DFT results

With PBE0-D3(BJ) on r²SCAN+rVV10 geometries, we obtain for the reaction W-O + HBr → W-Br + H-O of one molecule with one W-O bond in WO₃ with an amorphous structure (at one 1.7 Å bond picked for a low transition state, with the attacked W bonded to 5 O, and the leaving O to 1 W) (remark: barely checked against measurements; a learned potential made the glass; its cells are open ones, with large voids; probably about 0.2 eV too low, to judge by coupled cluster on molecules; the search is unsure in glasses with a metal; the attacked bond doesn't fully break) a transition-state energy (relative to the free gas and the empty glass) of -0.05 eV and an activation barrier (from the molecule's lowest state beside the bond) of 0.39 eV.
With rev-vdW-DF2 on r²SCAN+rVV10 geometries, we obtain for the reaction Ga-O + CH3OH → Ga-OCH3 + H-O of one molecule with one Ga-O bond in InGaZnO₄ with an amorphous structure (representative Ga–O bond of 1.86 Å, attacked Ga 5-coordinated by O, leaving O bonded to 2 Ga, 1 In and 1 Zn at 91°, 100° and 158° to the bond) (remark: barely checked against measurements; a learned potential made the glass; other bonds change too; probably about 0.2 eV too low, to judge by coupled cluster on molecules; the search is unsure in glasses with a metal; the attacked bond doesn't fully break; includes a lasting rearrangement of the glass) a transition-state energy (relative to the free gas and the empty glass) of 2.92 eV.
With r²SCAN on r²SCAN+rVV10 geometries, we obtain for the reaction Nb-O + CH3OH → Nb-OCH3 + H-O of one molecule with one Nb-O bond in amorphous Nb2O5 (lowest found in a search over such bonds) (remark: barely checked against measurements; a learned potential made the glass; probably about 0.2 eV too low, to judge by coupled cluster on molecules; the search is unsure in glasses with a metal; the attacked bond doesn't fully break) a transition-state energy (relative to the free gas and the empty glass) of 0.00 eV.
With r²SCAN+rVV10, we obtain for the reaction S-S + H2O → S-OH + H-S of one molecule with one S-S bond in GeS₂ with an amorphous structure (single S–S bond (2.06 Å) chosen for a low TS energy, attacked S with 1 S and 1 Ge neighbours, leaving S with 1 S and 1 Ge neighbours at an angle of 106° to the bond) (remark: barely checked against measurements; a learned potential made the glass; other bonds change too; probably about 0.2 eV too low, to judge by coupled cluster on molecules) a transition-state energy (relative to the free gas and the empty glass) of 1.83 eV and an activation barrier (from the molecule's lowest state beside the bond) of 2.14 eV.
With rev-vdW-DF2 on r²SCAN+rVV10 geometries, we obtain for the reaction Hf-O + HCl → Hf-Cl + H-O of one molecule with one Hf-O bond in Hf₂Si₂O₅N₂ with an amorphous structure (minimum encountered when sampling such bonds) (remark: barely checked against measurements; a learned potential made the glass; probably about 0.2 eV too low, to judge by coupled cluster on molecules; the search is unsure in glasses with a metal; the molecule may have easier ways to react; the attacked bond doesn't fully break) a transition-state energy (relative to the free gas and the empty glass) of 0.36 eV.
Calculations on the reaction Si-N + HCl → Si-Cl + H-N of one molecule with one Si-N bond in amorphous SiCN:H dielectric whose H atomic fraction is 21% (represented by Si₄₆N₃₂C₂₆H₂₈) (one bond of length 1.79 Å, chosen for low product energy, between the attacked Si (bound to 1 H and 3 N) and the departing N (bound to 3 Si, at 89° and 120° to the bond)) with r²SCAN+rVV10 (remark: barely checked against measurements; the glass is a bond-switching model; this glass's gap and easiest reactions may be those of defects; probably about 0.2 eV too low, to judge by coupled cluster on molecules; the highest of 2 saddles) yield a transition-state energy (relative to the free gas and the empty glass) of 0.69 eV and an activation barrier (from the molecule's lowest state beside the bond) of 1.27 eV.
Calculations on the reaction Sn-O + NH3 → Sn-NH2 + H-O of one molecule with one Sn-O bond in SnO₂ with an amorphous structure (one bond selected for low E_product, r = 2.04 Å, θ(Sn–O–Sn) = 141°, nearest neighbors of attacked Sn: 6 O, of leaving O: 2 Sn) with r²SCAN+rVV10 (remark: barely checked against measurements; a learned potential made the glass; other bonds change too; probably about 0.2 eV too low, to judge by coupled cluster on molecules; the search is unsure in glasses with a metal) yield a transition-state energy (relative to the free gas and the empty glass) of 0.34 eV and an activation barrier (from the molecule's lowest state beside the bond) of 0.14 eV.
With rev-vdW-DF2 on r²SCAN+rVV10 geometries, we obtain for the reaction Si-N + CH3OH → Si-OCH3 + H-N of one molecule with one Si-N bond in Si₂N₂O with an amorphous structure (cleavage of one 1.73 Å bond selected for a low-lying TS, attacked Si coordinated to 1 O and 3 N, departing N to 3 Si at 93° and 156° relative to the cleaved bond) (remark: barely checked against measurements; a learned potential made the glass; probably about 0.2 eV too low, to judge by coupled cluster on molecules; the attacked bond doesn't fully break; a higher saddle may lie on the way) a transition-state energy (relative to the free gas and the empty glass) of 1.10 eV.